optPBE-vdW predicts that Mn2Ni12InGa [I4/mmm] (remark: doubtful: it includes the strain energy of another functional's geometry) has an energy of mixing from MnNi6Ga and MnNi6In in the P4/mmm structure of 7.386 meV/atom.